crystal  space group  functional  remark  electronic thermal conductivity by Wiedemann Franz at 300 K [W/(m K)]  bulk over shear modulus  longitudinal sound speed [km/s]  transverse sound speed [km/s]  mean sound speed [km/s]  Debye temperature [K]  minimum lattice thermal conductivity [W/(m K)]
CaCu$_{2}$Ga$_{3}$  P6/mmm, No. 191  r2SCAN  metallic, and in good metals electrons carry most of the heat  69  1.53  5.08  3.00  3.33  389  0.95